Calculated properties

[DFT-PBE] ZrSn3S8, two-dimensional (2D) nanosheet, biaxial in-plane strain ε = +2.4%: ionization energy = 6.8 eV
[r2SCAN+rVV10] WSeTe, sheet, +1.2% biaxial strain in its plane: ionization energy = 5.1 eV
[HSE06@PBE] ordered W0.25Mo0.75S0.25Se1.75, two-dimensional (2D) nanosheet, biaxial in-plane strain ε = +2% (remark: doubtful): ionization energy = 5.6 eV
[WC] As2Se3, sheet, +2.4% uniaxial strain along a shortest lattice vector: ionization energy = 5.2 eV
[DFT-PBEsol] boron phosphide (BP), two-dimensional (2D) nanosheet: ionization energy = 5.2 eV
[DFT-PBEsol] zirconium disulfide (ZrS2), two-dimensional (2D) nanosheet, in-plane uniaxial ε = +4.8%, ⊥ shortest lattice translation: ionization energy = 6.3 eV
[HSE06@PBE] MgSnS2, two-dimensional (2D) nanosheet, ε = +4% along the shortest lattice translation, zero transverse strain (remark: doubtful): ionization energy = 6.6 eV
[DFT-HSE06] ordered Mg0.5Cd0.5Cl2, two-dimensional (2D) nanosheet, in-plane uniaxial ε = +4%, ⊥ shortest lattice translation: ionization energy = 8.8 eV